When NH2 adsorbed on the Ru(10-15) surface with 1.8 preadsorbed EtCp ligands per nm² (1.69 nm² cell) is calculated with optB88-vdW//rev-vdW-DF2 (remark: the same calculation in rev-vdW-DF2 missed its lab check on clean surfaces; the clean surface's cell may differ in width), the ΔE_ads relative to the clean surface (positive = weaker adsorption) is 0.17 eV.
When the reaction O(surface) + 2 HF(g) → 2 F(surface) + H2O(g) on rearranged, initially bare β-Ga2O3(010) with 7.3 O/nm² each replaced by 2 F (1.37 nm² cell) is calculated with rev-vdW-DF2//r2SCAN+rVV10 (remark: not checked against measurements; a rebuilt layer, which a real surface needn't reach), the mean differential reaction energy over the coverage step from 5.1 per nm² to this coverage is -1.29 eV.
When a surface Sn atom (bonded to 5 O, and to O of the adsorbate; 1.5 Å below the adsorbate-free surface's top heavy atom; one of 2 alike) beside reacted hexafluoroacetylacetone (enol) (split into C5HF6O2 (on Sn) and H (on O)) on clean rutile SnO2(110) (coverage 0.78 per nm²) is calculated with HSE06 ΔSCF on r2SCAN+rVV10 geometries (remark: its lab check passed, but had no case like this; other products may be lower), the Sn 3d5/2 core-level shift with respect to the substrate line is 0.30 eV.
We ran RPBE on rescaled rev-vdW-DF2 geometries on outward migration of oxygen at W(110) (the most weakly bound atom of an adsorbed layer of 10.5 O atoms/nm² (6 per cell), with the others left on the surface, from its most stable site up to 2.15 Å deep to that on the surface) (remark: not checked against measurements; the saddle leads to a state with another adatom moved; not the effective barrier, as the route passes a lower minimum that would trap the atom) and found that its energy of the saddle point relative to the starting site, without zero-point energy is -0.03 eV.
When AlH(CH3)2Cl(ads) → Al(CH3)2Cl(ads) + H(ads) on Al/Cu-terminated θ-CuAl2(101) is calculated with harmonic transition-state theory on optB88-vdW//rev-vdW-DF2 (remark: the same calculation in rev-vdW-DF2 missed its lab check on barriers; a bond is so stretched that an adsorbate may be little more than its pieces; no saddle was found on the path), the base-10 logarithm of the forward reaction rate constant in s⁻¹ at 200 °C is 10.3, the base-10 logarithm of the forward reaction rate constant in s⁻¹ at 300 °C is 10.9 and the base-10 logarithm of the forward reaction rate constant in s⁻¹ at 400 °C is 11.3.
When an O atom (bonded to O, and to Ta of the surface; one of 2 alike) of intact adsorbed O3 on bare cubic TaN(100), distorted (coverage 0.65 per nm²) is calculated with r2SCAN ΔSCF on r2SCAN+rVV10 geometries (remark: its lab check passed, but had no case like this; the thin slab distorts; the surface is metastable, as it has a lower form; the slab is probably too thin, so it may be 0.4 eV off; at best metastable, as a reacted form is lower), the binding energy of the O 1s photoemission line (zero at the Fermi level, calibrated using one measured line) is 531.28 eV.
We ran r²SCAN on a Zn atom (bonded to 4 O; 2.99 Å from the defect) at interstitial H (charge -1; as a hydroxyl; nearest metals Zn at 2.6 Å, Zn at 2.6 Å, Zn at 2.6 Å, Ga at 2.6 Å and Zn at 2.8 Å) in amorphous In-Ga-Zn-O (In:Ga:Zn = 1:3:6) (remark: not checked against measurements; a learned potential made the glass; it may ionize in a larger cell; metals trap two of the electrons, and in HSE06 such forms are almost never as stable as charge +1; includes a lasting rearrangement of the glass; without the cell's charged background, about 0.2 eV higher per unit of positive charge; with the core hole its sign may differ) and found that its initial-state Zn 1s core-level shift (CLS) from the mean Zn binding energy in the defect-free film is 0.25 eV and its initial-state chemical shift of the Zn 1s XPS binding energy from the same atom's defect-free value is 0.10 eV.
We ran ωB97M-V/C-PCM//B3LYP-D4 on the aqueous cleavage of the Si-N bond of Si(OSiH3)(NH2)2-NHSiH3 (a cluster model of silicon oxynitride) by HF with H3PO4 (3 further explicit waters, etchant at 1 mol/L, its parts already together, associative path) (remark: this method missed its lab check; in ωB97M-V/SMD it lies below a neighboring minimum, so is no barrier from that side) and found that its ΔG(separated reactants → TS2) at 25 °C (H transfer) is -37.8 kJ/mol.
We ran optB88-vdW//rev-vdW-DF2 on H transfer to the surface (SiH3N(CH3)2* → SiH2N(CH3)2* + H*) on the Si-terminated TaSi2(10-12) slab with a preadsorbed F layer of 15.7 atoms nm⁻² (1.53 nm² cell) (remark: the same calculation in rev-vdW-DF2 missed its lab check on clean surfaces' barriers; the layer has a lower arrangement that the search missed; the barrier may be too high, as the path starts above the reactants' lowest state; the surface itself rearranges; counts from the reactant's rearranged layer; the top may be too high, as its layer is in a higher form than the reactant's; the search may have missed a lower arrangement of the layer; may include a further rebuilding of the surface; any barrier to entering the layer is left out) and found that its ETS relative to the gas-phase reactant is 0.01 eV.
We ran RPBE on r2SCAN geometries on an V atom occupying an Zr site in amorphous Cu50Zr50 (mean over sites) (remark: the same calculation in r2SCAN missed its lab check; a learned potential made the glass; only 1 site gave a value; sites were chosen for an easy hop of the host's atom) and found that its vacancy-assisted diffusion activation energy measured from the Zr self-diffusion value (difference of migration barriers, less the binding to the vacancy) is 0.66 eV.
We ran r²SCAN on the (O_P–Si_In) defect complex in zinc-blende InP (charge +2, Cs symmetry, further mode above the host's phonon bands: the 2nd highest of 2 calculated, largest on a P with 4 In as neighbours) (remark: the defect has a further local mode, which wasn't calculated) and found that its harmonic frequency is 353 cm-1.
When a C atom (in C10H24N3W; bonded to 3 H and C; one of 6 alike) of reacted W(NtBu)2(NMe2)2 (split into C10H24N3W (on Mo) and C2H6N (on Mo)) on clean (110) surface of molybdenum (coverage 0.65 per nm²) is calculated with r2SCAN ΔSCF on r2SCAN+rVV10 geometries (remark: its lab check passed, but had no case like this; other products may be lower; the hole is probably overscreened in this small cell; a charge-transfer final state, so the main line may lie higher), the binding energy of the C 1s photoemission line (zero at the Fermi level, calibrated using one measured line) is 285.42 eV.
We ran harmonic transition-state theory on rev-vdW-DF2 on the reaction Si3H8* → SiH3SiH2* + SiH3* on Si-terminated IrSi(011) (axes b < a < c) precovered with 7.6 Si per nm² (1.57 nm² cell) (remark: this method missed its lab check on clean surfaces' barriers) and found that its base-10 logarithm of the forward reaction rate constant in s⁻¹ at 200 °C is 5.3, its base-10 logarithm of the forward reaction rate constant in s⁻¹ at 300 °C is 6.5, its base-10 logarithm of the forward reaction rate constant in s⁻¹ at 400 °C is 7.3, its 300 °C reverse rate constant per site at unit coverages, log10(k/s⁻¹) is -2.5 and its log10 of the reactive sticking probability at 300 °C is -5.3.
When the reaction Ta-O + HCl → Ta-Cl + H-O of one molecule with one Ta-O bond in Ta2O5 glass (at one 2.01 Å bond picked for a low transition state, with the attacked Ta bonded to 5 O, and the leaving O to 3 Ta at angles of 100° and 141° to the bond) is calculated with rev-vdW-DF2 on r2SCAN+rVV10 geometries (remark: barely checked against measurements; a learned potential made the glass; probably about 0.2 eV too low, to judge by coupled cluster on molecules; the search is unsure in glasses with a metal; the attacked bond doesn't fully break), the E(TS) − E(free molecule) − E(empty glass) is 0.42 eV and the activation energy Ea from the lowest-energy pre-reaction state at the bond is 0.28 eV.
We ran ωB97M-V/C-PCM//B3LYP-D4 on aqueous hydrolysis of the silicon–nitrogen bond by H2O in silicon nitride modeled as the SiF3-NHSiH3 cluster (4 further explicit waters, in pure water, associative path) (remark: this method missed its lab check; in ωB97M-V/SMD it lies below a neighboring minimum, so is no barrier from that side) and found that its ΔG(separated reactants → TS2) at 25 °C (H transfer) is 19.7 kJ/mol.
When thermal ALD of Ni2Al3 on its own Al-terminated (10-11) face with the Ni(iPr2AMD)2 half-cycle followed by the AlH(CH3)2 half-cycle (doses: 10 Pa for 2 s then 100 Pa for 10 s, with 5 s purges, iPr-amd: N,N'-diisopropylacetamidinate) is calculated with a mean-field microkinetic model on rev-vdW-DF2 (worse than guessing on published processes) (remark: this model missed its lab check; the precursor already loosens a ligand as it lands; the model has no sink for the precursor's carbon, so any that stays limits growth; the cycles deposit an excess of the co-reactant's metal, off the film's composition, with solid C favoured; the co-reactant alone keeps depositing its own metal), the net per-cycle Al growth at 400 °C is 2.1e+06 atoms/nm² and the net per-cycle Ni growth at 400 °C is 0.22 atoms/nm².
We ran r²SCAN on an In atom (bonded to 6 O; 2.82 Å from the defect) at interstitial H (charge -1; as a hydroxyl; nearest metals Ga at 2.6 Å, In at 2.7 Å, In at 2.7 Å, In at 2.8 Å and Ga at 3.0 Å) in indium gallium oxide (amorphous, 2 In per 1 Ga) (remark: not checked against measurements; a learned potential made the glass; it may ionize in a larger cell; metals trap two of the electrons, and in HSE06 such forms are almost never as stable as charge +1; without the cell's charged background, about 0.2 eV higher per unit of positive charge; with the core hole its sign may differ) and found that its initial-state In 1s core-level shift (CLS) from the mean In binding energy in the defect-free film is -0.02 eV and its initial-state chemical shift of the In 1s XPS binding energy from the same atom's defect-free value is 0.40 eV.
We ran PW6B95-D3(BJ)//ωB97X-D3(BJ) on the reactant complex of the gas-phase ligand exchange SiH(N(CH3)2)3 + Zn(C2H5)2 → Si(CH2CH3)(N(CH3)2)3 + ZnH(C2H5) (singlet) (remark: not checked against measurements) and found that its H − H(separated reactants) at 298 K is -37.1 kJ/mol.
When the (C_Si–N_Si) defect complex in diamond cubic Si (Fd-3m) (net spin 1 μB at charge 0 and 0 μB at charge -1) is calculated with r²SCAN (remark: this method missed its lab check), the ε(0/-) − Ev is 0.36 eV and the Ec − ε(0/-) is 0.41 eV.
When N on O's site next to Si on Al's site in α-Al2O3 (R-3c) (in its lowest form at each charge) is calculated with r²SCAN (remark: not checked against measurements), the relaxation volume for q = +1, EF at the VBM is -0.2 Å3 and the trace of the relaxation volume tensor for q = +1, EF at the CBM is 7.7 Å3.
When the N–vacancy complex in Ta (Im-3m) (vacancies in equilibrium, under 1 bar each of NH3 and H2, if no compound forms) is calculated with r²SCAN (remark: not checked against measurements), the log₁₀ solubility of N (N/host atomic ratio) at 100 °C is -3.9.
When Cl diffusing along the Σ11 (113)[1-10] STGB of fcc Au is calculated with r²SCAN (remark: this method missed its lab check), the segregation energy relative to the most stable site in bulk Au (negative = favourable) is -0.39 eV.
We ran ωB97M-V/SMD//B3LYP-D4 on the aqueous cleavage of the Si-O bond of Si(OH)F2-OSiH3 (a cluster model of SiO2) by OH⁻ (2 further explicit waters, etchant at 1 mol/L, associative path) (remark: this method missed its lab check) and found that its gas-phase electronic energy component of the Gibbs free energy of activation at 25 °C is 35.2 kJ/mol, its continuum solvation correction ΔΔG_solv to the free-energy barrier at 25 °C is 28.5 kJ/mol, its ΔZPE‡ at 25 °C is -7.2 kJ/mol, its thermal enthalpy part of the Gibbs energy barrier at 25 °C is 0.2 kJ/mol and its activation entropy term −TΔS‡ at 25 °C is -2.4 kJ/mol.
We ran HSE06 ΔSCF on r2SCAN geometries on a metal with a share of the trapped electrons at an O vacancy holding one H (charge -1; with two electrons trapped on metals) in amorphous In-Ga-Zn-O (In:Ga:Zn = 1:1:2) (remark: not checked against measurements; a learned potential made the glass; without the cell's charged background, about 0.2 eV higher per unit of positive charge; some sites may ionize in a larger cell; some sites include a lasting rearrangement of the glass; most sites are probably less stable than at charge +1) and found that its In 3d ⟨ΔEb⟩ over the 7 sites with bonds to 3 O (zero at the mean In binding energy of the film without defects) is -0.24 eV and its In 3d ⟨ΔEb⟩ over the 12 sites with bonds to 4 O (zero at the mean In binding energy of the film without defects) is -0.53 eV.